First-principles data

formula  symmetry  method  unscreened Drude plasma frequency ħω_p [eV]  minimum principal-axis bare plasma energy ħω_p,min [eV]  first (lowest) plasmon energy [eV]  solar-weighted absorptance of an optically thick sample [%]  visible transmittance T_vis at a film thickness of 10 nm [%]  hyperbolic bandwidth [eV]
NbCuSn  Pnma  r2SCAN  2.02  1.91  16.30  46  23  0.00